[BEEF-vdW on rev-vdW-DF2 geometries] bare Cu(110) surface, ordered monolayer of the phosphonic acid C8H19O3P (R-PO(OH)2 → RPO3H* + ½ H2, R = octyl), 3.19 × 10¹⁴ molecules/cm², 2 per cell (remark: this kind of calculation missed its lab check; such changes were mostly too negative; a thicker slab binds a little more weakly): change in work function on coating = -0.99 eV
[BEEF-vdW on rev-vdW-DF2 geometries] bare Rh(111) surface, ordered monolayer of the alkyne C14H26 (R-C≡CH → RCC* + ½ H2, R = dodecyl), 5.36 × 10¹⁴ molecules/cm², 1 per cell (remark: this kind of calculation missed its lab check; such changes were mostly too negative): change in work function on coating = -1.33 eV
[rev-vdW-DF2] adsorbate-free RuO₂(110), ordered monolayer of the thiol C4H10S (R-SH → RS* + H*, R = butyl, H* on a surface anion), 2.55 × 10¹⁴ molecules/cm², 1 per cell (remark: this kind of calculation missed its lab check; r2SCAN+rVV10's magnetism here may be an artefact; such changes were mostly too negative; without spin, though the layer may be magnetic): change in work function on coating = -0.92 eV
[BEEF-vdW on rev-vdW-DF2 geometries] bare Ag(111), ordered monolayer of C6H6O (R-OH → RO* + ½ H2, R = phenyl), 4.63 molecules per nm², 2 per cell (remark: this kind of calculation missed its lab check; such changes were mostly too negative): change in work function on coating = 0.08 eV
[BEEF-vdW on rev-vdW-DF2 geometries] pristine (101̄0) surface of wurtzite ZnO, ordered monolayer of the thiol C12H23F3S (R-SH → RS* + H*, R = 12,12,12-trifluorododecyl, H* on a surface anion), 3.98 × 10¹⁴ molecules/cm², 2 per cell (remark: this kind of calculation missed its lab check; such changes were mostly too negative): change in work function on coating (the step in the vacuum level, with no band bending) = 0.89 eV
[optB88-vdW on rev-vdW-DF2 geometries] bare RuAl(110), ordered monolayer of the sulfonic acid C4H10O3S (R-SO3H → RSO3* + ½ H2, R = butyl), 3.99 molecules per nm², 1 per cell (remark: this kind of calculation missed its lab check; r2SCAN+rVV10's magnetism here may be an artefact; such changes were mostly too negative; noisy by about 0.05 eV): change in work function on coating = -0.61 eV
[rev-vdW-DF2] unpassivated (110) face of rutile-structured SnO₂, ordered monolayer of the phosphonic acid C4H11O3P (R-PO(OH)2 → RPO3H* + H*, R = butyl, H* on a surface anion), 4.66 × 10¹⁴ molecules/cm², 2 per cell (remark: this kind of calculation missed its lab check; sensitive to the slab's thickness; such changes were mostly too negative; not every molecule is bonded to the surface; protons moved, so the layer isn't quite the equation's product): change in work function on coating (the step in the vacuum level, with no band bending) = -2.18 eV
[BEEF-vdW on rev-vdW-DF2 geometries] bare Ir(111), ordered monolayer of the thiol C12H10S (R-SH → RS* + ½ H2, R = biphenyl-4-yl), 5.24 molecules per nm², 2 per cell (remark: this kind of calculation missed its lab check; such changes were mostly too negative): change in work function on coating = -2.59 eV